First-principles data

Calculations on NbPo2 (C2/m) with r2SCAN+rVV10 yield an elongation of the equilibrium shape of 1.07, a flatness of the equilibrium shape of 2.39, a share of the equilibrium shape on its main form of face of 47 %, a mean surface energy of the equilibrium shape of 0.40 J/m², a formation energy of a 5 nm particle of -0.143 eV per atom and a sphericity of the equilibrium shape of 0.80.
Calculations on SrLa2Pd3S4 (I-42d) with HSE06 yield a theoretical least direct gap of 2.23 eV.
Calculations on Zn2PtO4 (P2_1/m) with HSE06 yield an energy of formation of -1.10 eV per atom.
With PBEsol, we obtain for a (210) slab of A15 Mo3Sn a work function of 4.40 eV.
With r2SCAN, we obtain for Zr7Mo5C12 (P-62m) a net moment of 0.00 μB per atom.
With HSE06, we obtain for defect chalcopyrite mercury thiogallate a theoretical least direct gap of 2.66 eV and a theoretical band gap with spin-orbit coupling of 2.63 eV. Measurements on HgGa2S4 (I-4) find a smallest direct gap of 2.85 eV (single crystal, 300 K, approximate, onset of direct transitions, Schottky barrier photosensitivity spectrum) and a band gap of 2.84 eV (single crystal, photoelectric measurements).
With r2SCAN, we obtain for Sr11O10S (R-3m) a shear modulus of 56 GPa and a Young's modulus of 139 GPa.
With r2SCAN+U, we obtain for MgMo2O4 (Fd-3m) a volume of 12.1 Å³ per atom.
With r2SCAN+rVV10, we obtain for PdAgBi (P6_3/mmc) a density of 11.82 g/cm³, a cohesive energy of 3.47 eV/atom and a states at Fermi level of 0.323 per eV per atom.
With the study of adsorption in HSE06 (starting from r2SCAN+rVV10's structures), we obtain for a (10-10) slab of Li2ThI6 (P321) (slab: large) an adsorption energy of CO by HSE06 of -0.57 eV.
Calculations on Cs3Al3Sb4 (P2_1/c) with an optimally tuned hybrid (PBE-based, with a spin-orbit correction) yield a theoretical excess of the least direct gap over the band gap, by the optimally tuned hybrid of 0.00 eV.
With r2SCAN, we obtain for a (001) slab of Zr3Sb (P4_2/n) a work function of 3.89 eV.
Calculations on TlCa2V3O10 (P21/m) with HSE06 yield an energy of formation of -2.60 eV per atom.
Calculations on Li2Cd3S4 (P4_2/nmc) with r2SCAN+rVV10 yield a net moment of 0.00 μB per atom.
With rev-vdW-DF2, we obtain for TaMoN (P4/nmm) an energy of formation of -0.88 eV per atom.
With RPBE, we obtain for a (11-22) slab of PdBi (P6_3/mmc) (remark: on (11−22), next to Pd) a barrier to splitting gaseous H2 in RPBE of 0.65 eV, a transition-state energy for splitting H2 in RPBE of 0.65 eV and an energy of H2's fragments side by side in RPBE of 0.55 eV.
Calculations on vanadium pentoxide (V2O5) (C2) with HSE06 yield a net moment of 0.00 μB per atom.
With the study of adsorption in HSE06+D4 (starting from r2SCAN+rVV10's structures), we obtain for a (101) slab of Ba3In2As4 (C2/c) an adsorption energy of S by HSE06+D4 of -0.83 eV.
Calculations on SrNb2O4 (Pbcm) with HSE06 yield a theoretical band gap of 1.95 eV.
Calculations on MgCo8CdB8 (P2_1/m) with r2SCAN yield a largest atomic moment of 0.76 μB, a magnetisation of 0.00 T, a size of the spin polarisation at Fermi level of 0.00 % and a lead of parallel spins over the best other order of -10 meV per magnetic atom.
With r2SCAN, we obtain for Cs2Rb3Sr2Ta2O8F3 (C2) an electronic permittivity by r2SCAN of 2.39.
Calculations on Bi4Te3Se3 (R3m) with HSE06+D3 yield a theoretical least direct gap of 0.40 eV, a density of 8.15 g/cm³ and an energy above competing phases of 0 meV/atom.
With r2SCAN, we obtain for LiAlTiO4 (P4_122) a bulk modulus of 167 GPa.
Calculations on L-SbOF (Pnma) with r2SCAN+rVV10 for the defects, against the other code's G0W0 band edges yield a p-type doping limit above G0W0's valence-band top of 1.94 eV and a n-type doping limit below G0W0's conduction-band bottom of 1.79 eV.